Calculated properties

r2SCAN predicts that La2ZrS5 (lanthanum zirconium sulfide) (#62) has a nearest-neighbour Zr–S distance of 2.57 Å and a nearest-neighbour La–S distance of 2.91 Å.
r2SCAN+rVV10 with HSE06 band edges predicts that Nd on Y's site in Rb2YScTe4 (P2/m) (in the growth that favours it most) has a formation energy for EF in the middle of the band gap of 0.17 eV.
HSE06 predicts that the Te_Si-Au_Si complex in c-Si (remark: another spin is within 0.1 eV) has a net spin magnetic moment ms at defect charge +1 of 2 Bohr magnetons.
r2SCAN with HSE06 band edges gives a F_S center in MgZnS2 (magnesium zinc sulfide) (#26) (site 2b at 0.5 0.34 0.87, in the growth that favours it most) (remark: further charges may be stable) a charge-state +1 formation energy (EF at the VB maximum) of -1.03 eV and a charge-state -1 formation energy (EF at the VB maximum) of 4.94 eV.
r2SCAN gives the (10-1) surface of Pb2O3 (P21/c) (ending in O over O and O) a computed Eg(surface) of 1.41 eV.
r2SCAN with HSE06 band edges gives a N_Se center in Cu2HgGeSe2S2 (#5) (in the growth that favours it most) a charge-state 0 formation energy (EF at the VB maximum) of 3.25 eV and a charge-state -1 formation energy (EF at the VB maximum) of 3.27 eV.
PBE0 gives the Si_Hf-La_Hf complex in HfZrO4 (hafnium zirconium oxide) (#7) (an ordered alloy) (remark: La_Hf–Si_Hf(-1) can rearrange into a lower defect) a pairing energy (La_Hf^- + Si_Hf^0 → (La_Hf-Si_Hf)^-, isolated defects minus complex) of 0.60 eV.
r2SCAN predicts that the (101) surface plane of Ca2PdZn2 intermetallic (#71) (a half layer of Zn termination above Ca) has an out-of-plane displacement of outer zinc atoms (positive away from the slab centre) of -0.26 Å.
HSE06 predicts that the Ti_Al-C_Al complex in sapphire (Al2O3) (remark: C_Al–Ti_Al(0) has rearranged away from the named sites) has a net spin magnetic moment ms at defect charge 0 of 0 Bohr magnetons.
HSE06 predicts that the V_O-Ti_In complex in bixbyite In2O3 (#206) has a metastable transition level ε(+/2+) measured from the VBM of 2.28 eV and a metastable transition level ε(+/2+) measured down from the CBM of 0.32 eV.
r2SCAN with HSE06 band edges predicts that a N_O center in Ti3GeO8 (#21) (site 4g at 0 0.2 0) (remark: further charges may be stable) has a spectral width of the emission at T = 300 K (e⁻ capture, initial q = 0) of 0.68 eV.
PBE0 predicts that the V_Hf-F_O complex in monoclinic HfO2 (remark: v_Hf(-4) may not be converged) has a pairing energy (F_O^+ + V_Hf^4- → (F_O-V_Hf)^3-, isolated defects minus complex) of 1.90 eV.